crystal; case; theory; remark; result
isolated system of one neutral cadmium atom and one neutral mercury atom; lowest electronic state found, relative to the separated-atom limit; scalar-relativistic MP2; not checked against measurements; "E_int at R = 0.9 Å 506.6 eV; E_int at R = 1 Å 325.1 eV; E_int at R = 1.1 Å 211.8 eV; E_int at R = 1.2 Å 140.1 eV; E_int at R = 1.3 Å 93.40 eV; E_int at R = 1.4 Å 61.77 eV"
isolated system of one neutral argon atom and one neutral tellurium atom; lowest electronic state found, relative to the separated-atom limit; scalar-relativistic LDA; not checked against measurements; "E_int at R = 0.25 Å 9690.4 eV; E_int at R = 0.3 Å 6428.2 eV; E_int at R = 0.35 Å 4337.8 eV; E_int at R = 0.4 Å 3046.1 eV; E_int at R = 0.45 Å 2214.9 eV; E_int at R = 0.5 Å 1661.4 eV"
isolated system of one neutral calcium atom and one neutral technetium atom; lowest electronic state found, relative to the separated-atom limit; scalar-relativistic PBE0; not checked against measurements; "E_int at R = 2 Å -0.037 eV; E_int at R = 2.2 Å -0.673 eV"
isolated system of one neutral krypton atom and one neutral strontium atom; lowest electronic state found, relative to the separated-atom limit; scalar-relativistic CCSD(T); not checked against measurements; "E_int at R = 0.7 Å 689.8 eV; E_int at R = 0.8 Å 436.3 eV; E_int at R = 0.9 Å 291.0 eV; E_int at R = 1 Å 199.7 eV; E_int at R = 1.3 Å 71.28 eV; E_int at R = 1.4 Å 51.03 eV"
an isolated pair of neutral Zr atoms; lowest electronic state found, relative to the separate atoms; scalar-relativistic r²SCAN; not checked against measurements; "E_int at R = 0.8 Å 492.2 eV; E_int at R = 0.9 Å 310.2 eV"
isolated system of one neutral cobalt atom and one neutral niobium atom; lowest electronic state found, relative to the separated-atom limit; scalar-relativistic LDA; not checked against measurements; "E_int at R = 0.6 Å 977.1 eV; E_int at R = 0.7 Å 525.2 eV; E_int at R = 0.8 Å 288.3 eV; E_int at R = 0.9 Å 163.5 eV; E_int at R = 1 Å 94.31 eV; E_int at R = 1.1 Å 53.58 eV"
an isolated pair of neutral Ni and Cu atoms; lowest electronic state found, relative to the separate atoms; scalar-relativistic r²SCAN; not checked against measurements; "E_int at R = 1.2 Å 29.15 eV; E_int at R = 1.3 Å 17.09 eV; E_int at R = 1.4 Å 9.611 eV; E_int at R = 1.5 Å 4.977 eV; E_int at R = 1.6 Å 2.096 eV; E_int at R = 1.8 Å -0.769 eV"
isolated system of one neutral chlorine atom and one neutral nickel atom; lowest electronic state found, relative to the separated-atom limit; scalar-relativistic LDA; not checked against measurements; E_int at R = 1.8 Å -4.434 eV
isolated system of one neutral strontium atom and one neutral molybdenum atom; lowest electronic state found, relative to the separated-atom limit; scalar-relativistic PBE0; not checked against measurements; "E_int at R = 0.3 Å 9799.1 eV; E_int at R = 0.4 Å 4653.1 eV; E_int at R = 0.45 Å 3333.8 eV; E_int at R = 0.5 Å 2378.4 eV; E_int at R = 0.6 Å 1309.0 eV; E_int at R = 0.7 Å 785.6 eV"
isolated system of one neutral germanium atom and one neutral cadmium atom; lowest electronic state found, relative to the separated-atom limit; scalar-relativistic ωB97M-V; not checked against measurements; "E_int at R = 0.3 Å 9451.7 eV; E_int at R = 0.4 Å 4449.5 eV; E_int at R = 0.45 Å 3182.1 eV; E_int at R = 0.5 Å 2262.0 eV; E_int at R = 0.6 Å 1222.3 eV; E_int at R = 0.7 Å 719.8 eV"
an isolated pair of neutral Ca atoms; lowest electronic state found, relative to the separate atoms; scalar-relativistic Hartree-Fock; not checked against measurements; "E_int at R = 0.5 Å 892.5 eV; E_int at R = 0.6 Å 544.5 eV; E_int at R = 0.7 Å 345.0 eV; E_int at R = 0.8 Å 216.2 eV; E_int at R = 0.9 Å 141.0 eV; E_int at R = 1 Å 98.57 eV"
isolated system of one neutral carbon atom and one neutral germanium atom; lowest electronic state found, relative to the separated-atom limit; scalar-relativistic Hartree-Fock; not checked against measurements; E_int at R = 1.5 Å 0.147 eV
isolated system of one neutral nickel atom and one neutral thallium atom; lowest electronic state found, relative to the separated-atom limit; scalar-relativistic r²SCAN; not checked against measurements; "E_int at R = 0.35 Å 7992.8 eV; E_int at R = 0.4 Å 5457.4 eV; E_int at R = 0.45 Å 3856.1 eV; E_int at R = 0.5 Å 2780.3 eV; E_int at R = 0.6 Å 1472.1 eV; E_int at R = 0.7 Å 815.1 eV"
isolated system of one neutral iron atom and one neutral tungsten atom; lowest electronic state found, relative to the separated-atom limit; scalar-relativistic MP2; "not checked against measurements; lacks spin-orbit coupling, which matters here; less sure, as one determinant describes the pair poorly; far from CCSD(T), as second order isn't enough"; E_int at R = 1.5 Å -2.447 eV
isolated system of one neutral krypton atom and one neutral lanthanum atom; lowest electronic state found, relative to the separated-atom limit; scalar-relativistic CCSD(T); not checked against measurements; "E_int at R = 3 Å 0.278 eV; E_int at R = 3.25 Å 0.142 eV; E_int at R = 3.5 Å 0.087 eV"
isolated system of one neutral cadmium atom and one neutral barium atom; lowest electronic state found, relative to the separated-atom limit; scalar-relativistic Hartree-Fock; not checked against measurements; "E_int at R = 1.4 Å 60.89 eV; E_int at R = 1.5 Å 43.09 eV; E_int at R = 1.6 Å 31.01 eV; E_int at R = 1.8 Å 16.82 eV; E_int at R = 2 Å 9.662 eV; E_int at R = 2.2 Å 5.858 eV"
an isolated pair of neutral In and Hf atoms; lowest electronic state found, relative to the separate atoms; scalar-relativistic r²SCAN; not checked against measurements; "E_int at R = 0.9 Å 417.8 eV; E_int at R = 1 Å 261.6 eV"
isolated system of one neutral lithium atom and one neutral silicon atom; lowest electronic state found, relative to the separated-atom limit; scalar-relativistic ωB97M-V; not checked against measurements; "E_int at R = 0.05 Å 8692.0 eV; E_int at R = 0.07 Å 5574.0 eV; E_int at R = 0.1 Å 3340.0 eV; E_int at R = 0.125 Å 2353.8 eV; E_int at R = 0.15 Å 1736.1 eV; E_int at R = 0.2 Å 1044.7 eV"
isolated system of one neutral boron atom and one neutral titanium atom; lowest electronic state found, relative to the separated-atom limit; scalar-relativistic PBE0; not checked against measurements; "E_int at R = 0.8 Å 56.19 eV; E_int at R = 0.9 Å 31.95 eV; E_int at R = 1 Å 18.18 eV; E_int at R = 1.1 Å 10.11 eV; E_int at R = 1.2 Å 5.336 eV; E_int at R = 1.3 Å 2.431 eV"
isolated system of one neutral strontium atom and one neutral osmium atom; lowest electronic state found, relative to the separated-atom limit; scalar-relativistic ωB97M-V; not checked against measurements; "E_int at R = 0.35 Å 9774.9 eV; E_int at R = 0.4 Å 6722.9 eV; E_int at R = 0.45 Å 4730.1 eV; E_int at R = 0.5 Å 3351.7 eV; E_int at R = 0.6 Å 1770.4 eV; E_int at R = 0.7 Å 1014.6 eV"
an isolated pair of neutral Co and Bi atoms; lowest electronic state found, relative to the separate atoms; scalar-relativistic r²SCAN; not checked against measurements; "E_int at R = 0.8 Å 494.3 eV; E_int at R = 0.9 Å 306.6 eV"
isolated system of one neutral krypton atom and one neutral ruthenium atom; lowest electronic state found, relative to the separated-atom limit; scalar-relativistic PBE0; not checked against measurements; "E_int at R = 1.4 Å 33.03 eV; E_int at R = 1.5 Å 21.89 eV; E_int at R = 1.6 Å 14.56 eV; E_int at R = 1.8 Å 6.229 eV; E_int at R = 2 Å 2.743 eV; E_int at R = 2.2 Å 1.411 eV"
isolated system of one neutral tantalum atom and one neutral bismuth atom; lowest electronic state found, relative to the separated-atom limit; scalar-relativistic r²SCAN; "not checked against measurements; lacks spin-orbit coupling, which matters here"; "E_int at R = 2 Å 2.787 eV; E_int at R = 2.2 Å -1.033 eV; E_int at R = 2.4 Å -2.397 eV"
an isolated pair of neutral S and Y atoms; lowest electronic state found, relative to the separate atoms; scalar-relativistic MP2; "not checked against measurements; less sure, as one determinant describes the pair poorly"; E_int at R = 1.2 Å 51.11 eV